Simulation summary

orthorhombic SnSe [Pnma] by the Wannier-Mott model (on r²SCAN's masses and permittivity) => Wannier exciton Bohr radius aX 71.9 Å, exciton binding energy Eb (Wannier–Mott model) 0.007 eV
LiZnN [F-43m] by the Wannier-Mott model (on r²SCAN's masses and permittivity) => Wannier exciton Bohr radius aX 35.5 Å, exciton binding energy Eb (Wannier–Mott model) 0.031 eV
tetragonal CaGaCH [P4/nmm] by the Wannier-Mott model (on r²SCAN's masses and permittivity) => Wannier exciton Bohr radius aX 21.6 Å, exciton binding energy Eb (Wannier–Mott model) 0.043 eV
monoclinic Ca₃YBC₅ [Pm] by the Wannier-Mott model (on r²SCAN's masses and permittivity) => Wannier exciton Bohr radius aX 12.5 Å, exciton binding energy Eb (Wannier–Mott model) 0.068 eV
cubic Li₂ZnGe [F4̄3m] by the Wannier-Mott model (on r²SCAN's masses and permittivity) => Wannier exciton Bohr radius aX 268.9 Å, exciton binding energy Eb (Wannier–Mott model) 0.001 eV